Computed values

compound; space group; case; theory; remark; result; expt.
Rb2Pd3Se4; Fddd, No. 70; -; PBEsol; -; formation energy per atom -0.70 eV atom⁻¹; -
ordered Mo0.5W0.5S2; P-6m2, No. 187; -; PET-OMat-S+D3(BJ) (machine-learned potential); -; minimum optical phonon frequency ω_min at the Γ point (imaginary modes negative) 25.67 cm-1; -
orthorhombic dicalcium silicide; -; -; r2SCAN; -; theoretical band gap Eg 0.53 eV; band gap 0.9 eV (298 K, from conductivity slope or optical absorption edge, not stated which)
B2 CoFe; -; -; PBE; -; formation energy per atom -0.06 eV atom⁻¹; -
RuIn3; P4_2/mnm, No. 136; -1.5% uniaxial deformation along [001]; r2SCAN; -; "orientationally averaged effective hole mass (harmonic average) 0.329 mₑ; elastic strain energy 1.337 meV/atom; applied uniaxial stress (σ > 0 for tension) -1.192 GPa"; -
CdPb3Te4; Pm-3m; +0.8% biaxial strain in the (001) plane; PBEsol; doubtful: the k-mesh, or the interpolation on it, may be too coarse; average DOS within approximately ±0.2 eV of the Fermi level 0.092 states/eV per atom; -
Ti3N2O3; Cm, No. 8; biaxial ε∥ = -0.5%, (010) plane; PET-OMAD-S (machine-learned potential); -; "elastic strain energy 0.579 meV/atom; average in-plane stress (tensile positive) -1.598 GPa"; -
Mg4Al6O12S; I-43m, No. 217; cell parameters taken from Cd4Al6O12S; SevenNet-l3i5+D3(BJ) (machine-learned potential); -; "polycrystalline longitudinal sound velocity 7.471 km s⁻¹; transverse acoustic velocity vT in polycrystalline form 4.384 km s⁻¹; Debye characteristic temperature from elastic data 583.3 K"; -